Simulation summary

Calculations on SiC3 in P-4m2 (+1.5% biaxial strain in the (001) plane) with DFT-PBEsol yield a static k value of 8.8.

Calculations on CoNi3Ge8 in P4/mmm (on the lattice of CoNi3Si8) with DFT-r2SCAN yield an electronic density of states near the Fermi level (within about 0.4 eV) of 0.225 states/eV per atom.

Calculations on InSc5N6 in R32 with PET-OMat-S (machine-learned potential) (remark: without LO-TO splitting) yield a top zone-centre optical mode of 616 cm^-1.

Calculations on Cd3BeS3Se in P3m1 with DFT-PBEsol yield a formation energy per atom of -0.60 eV/atom.

With DFT-r2SCAN, we obtain for MoReS3Se in P3m1 (+1.5% uniaxial strain along [1-100]) an electronic density of states near the Fermi level (within about 0.2 eV) of 0.438 states/eV per atom.

Calculations on ordered K0.5Li0.5TaO3 in R3 with mBJ yield a calculated minimum direct band gap of 3.962 eV.

Calculations on PbCd2SeTe2 in Imm2 with DFT (LDA) yield an effective mass of electrons of 0.30 m₀.

With DFT-PBE, we obtain for GaY2BN4 in Cm an avg. NN distance at the Y site (4 neighbors) of 2.274 Å.